With HSE, we obtain for an Au dopant on a Cu site (site 2 of 3) in MoCu5 (P4/mmm) (substituted fraction x = 1/45) (remark: doubtful) a density of states within about 0.4 eV of the Fermi level of 0.381 states/eV per atom. With vdW-DF-C09, we obtain for an Au dopant on a Pd site (10-fold site) in Ca2Pd6Sb (C2/m) (substituted fraction x = 1/24) (remark: doubtful: it includes the strain energy of another functional's geometry) a substitution energy of 0.20 eV. With GW (G0W0@r²SCAN), we obtain for a Cd dopant on a Cu site in cupric molybdate-III (substituted fraction x = 1/4) (remark: not the ground state) a calculated widest gap near the Fermi level of 2.401 eV and a calculated gap between filled and empty levels of 2.401 eV. With r²SCAN, we obtain for SrPb2Se3 (Immm) a volume of 30.1 Å³ per atom.